Simulation summary

Within RPBE//rev-vdW-DF2, the reaction Si2H6* → 2 SiH3* on Si-terminated C54-TiSi2(111) (remark: not checked against measurements) is found to have a reaction energy at infinite separation of the adsorbed species of -0.29 eV.
Within optB88-vdW//rev-vdW-DF2, loss of one F atom from adsorbed PF2 to the surface, forming PF* and F*, on Si-terminated CoSi2(111) (remark: not checked against measurements) is found to have a reaction energy at infinite separation of the adsorbed species of -0.69 eV.
the reaction CH3N(CH2)CH3* + O* → CH3N(CH)CH3* + OH* on Ru(0001) was studied in optB88-vdW//rev-vdW-DF2 (remark: not checked against measurements), where its reaction energy at infinite separation of the adsorbed species equals 0.49 eV.
Within r2SCAN+rVV10//rev-vdW-DF2, the reaction of adsorbed BI with adsorbed H to form adsorbed HI and adsorbed B on copper (111) (remark: not checked against measurements) is found to have a reaction energy at infinite separation of the adsorbed species of 1.96 eV.
the reaction Ir(Me-amd)(CO)2* + H* → Ir(CO)2* + HMe-amd* on Ir(111) (HMe-amd: N,N'-dimethylacetamidine, Me-amd: N,N'-dimethylacetamidinate) was studied in r2SCAN+rVV10//rev-vdW-DF2 (remark: this method puts whole depositions too far uphill), where its reaction energy at infinite separation of the adsorbed species equals 0.00 eV.
Within rev-vdW-DF2 on r2SCAN+rVV10 geometries, the reaction Si-CH3 + NH3 → Si-NH2 + CH4 of one molecule with one Si-CH3 bond in porous OSG low-k dielectric (SiCOH) with Si:CH3 = 3:2 (represented by Si27C18O45H54) (one representative site, d(Si–C) = 1.83 Å, attacked Si bound to 3 O + 1 C, leaving C to 3 H + 1 Si, ∠Si–C–X = 110°, 110°, 112°) (remark: the same calculation in r2SCAN+rVV10 missed its lab check on reaction energies; the glass is a bond-switching model) is found to have an energy of reaction (referenced to the free gas and pristine glass, with the byproduct desorbed to the gas phase, negative when favorable) of -0.61 eV.
the reaction ScBr* → Sc* + Br* on Al/Sc-terminated Al3Sc(111) was studied in RPBE//rev-vdW-DF2 (remark: this method puts whole depositions too far uphill), where its reaction energy at infinite separation of the adsorbed species equals 1.00 eV.
Within optB88-vdW//rev-vdW-DF2, the decomposition of Ni(CH2CHCH2)* to Ni(CH2CHCH)* + H* over Al/Ni-terminated NiAl(110) in the presence of coadsorbed Al(CH3) (6.4 nm⁻²) (0.94 nm² surface supercell) (remark: this method puts whole depositions too far uphill; the layer rearranges into a higher form than its reference, and a lower one may exist; an adsorbed state may be short-lived) is found to have a reaction energy at infinite separation of the adsorbed species of 1.14 eV.
The reaction [C6H13S]* + Hf(NMe2)4 → NMe2* + [C6H13S]Hf(NMe2)3 (Hf(NMe2)4 = tetrakis(dimethylamido)hafnium) at a full inhibitor layer of hexanethiol (bound by HexSH + OH* → C6H13S* + H2O; 4.2 per nm²), less one molecule per cell, on a-HfO2 with an OH site density of 6.7 sites/nm² (1.19 nm² surface unit cell) was studied in rev-vdW-DF2//r2SCAN+rVV10 (remark: not checked against measurements; one patch of a glass that a learned potential made; the separated products may be too high), where its reaction energy including product desorption, relative to the separated reactants equals 0.07 eV.
the reaction acac* + HI* → Hacac* + I* on Rh(111) (Hacac: acetylacetone (enol), acac: acetylacetonate) was studied in optB88-vdW//rev-vdW-DF2 (remark: not checked against measurements), where its reaction energy at infinite separation of the adsorbed species equals -1.82 eV.
Within rev-vdW-DF2, the reaction N(CH3)3* → CH3N(CH2)CH3* + H* on Al/Rh-terminated RhAl(110) (remark: not checked against measurements) is found to have a reaction energy at infinite separation of the adsorbed species of -0.01 eV.
Within rev-vdW-DF2, dissociation of adsorbed Si2H6 into 2 adsorbed SiH3 on Mo(110) at a F precoverage of 7.1 nm⁻² (1.12 nm² surface supercell) (remark: not checked against measurements; the layer rearranges into a higher form than its reference, and a lower one may exist; an adsorbate has partly split; an adsorbed state may be short-lived; it may split as it lands) is found to have a reaction energy at infinite separation of the adsorbed species of -0.83 eV.
The reaction N-H* + HfCp(NMe2)3 → N-Hf(C5H5)(NMe2)2* + HNMe2 (HfCp(NMe2)3 = (cyclopentadienyl)tris(dimethylamido)hafnium) at a full inhibitor layer of acetic acid (bound by AcOH + NH2* → C2H3O2* + NH3; 4.3 per nm²) on amorphous Si3N4 with 4.3×10¹⁴ cm⁻² NH2 and 4.3×10¹⁴ cm⁻² NH (1.16 nm² surface unit cell) was studied in r2SCAN+rVV10 (remark: not checked against measurements; a spectator ligand has slipped on or left its metal; its edge-sharing tetrahedra may be unusually reactive; one patch of a glass that a learned potential made; the slab has a lower form), where its reaction energy from the separated reactants to the adsorbed products equals 1.19 eV.
CHNH2* → CNH2* + H* on Hf/N-terminated HfN(100) was studied in RPBE//rev-vdW-DF2 (remark: not checked against measurements; the program warned about an electronic state), where its reaction energy at infinite separation of the adsorbed species equals 0.49 eV.
Within rev-vdW-DF2//r2SCAN+rVV10, the reaction AsH* → As* + H* (decomposition of an adsorbed fragment; the group's H moves to a surface Si atom that is two bonds from its site) bridging the two atoms of one dimer (Si and Si) on (001)-(2×1) surface of Si, clean away from the reaction site (surface cell area 2.36 nm²) (remark: not checked against measurements; its electronic state is in doubt; the path was followed in a higher electronic state) is found to have an energy change of the reaction of -0.06 eV.
The reaction EtOH → OEt* + H* (by O-H scission; EtOH = ethanol) on Co (0001), bare (0.84 nm² surface unit cell) was studied in rev-vdW-DF2//r2SCAN+rVV10 (remark: not checked against measurements), where its reaction energy from the separated reactants to the adsorbed products equals -1.30 eV.